| Compound | Symmetry | Case | Theory | Remark | Net spin on the atom (in its Voronoi cell) [electrons] |
|---|---|---|---|---|---|
| diamond cubic Si | Fd-3m | interstitial Au, charge 0, spin 1/2, about Td symmetry, nucleus: Si with 4 Si at 2.34 to 2.44 Å and 1 Au at 2.49 Å, 2.49 Å from the atom with the most spin, mean of 4 alike | PBEsol on HSE06 geometries | this charge is never the stable one; probably depends on the cell's size | 0.021 |